First-principles data

| Crystal | Symmetry | Functional | Enthalpy of formation [eV atom⁻¹] |
|---|---|---|---|
| trigonal Mg₂P₂Sr | P3̄m1, #164 | r²SCAN | -1.16 |
| monoclinic Ag₈In₇NbSe₈Te₈ | C2, #5 | r2SCAN+rVV10 | -0.37 |